First-principles data

a-InGaZnO4 (cooling rate 270 K/ps), Ga atom (bonded to 4 O; 3.41 Å from the defect) at an O vacancy (charge 0; the missing O was bonded to 1 In, 1 Ga and 2 Zn; nearest metals Ga at 1.7 Å, In at 1.8 Å, Zn at 2.5 Å, Zn at 2.6 Å and Ga at 3.4 Å) by HSE06 on r2SCAN geometries (remark: such values missed their lab check; a learned potential made the glass) -> ⁷¹Ga quadrupole coupling constant (C_Q) -10.1 MHz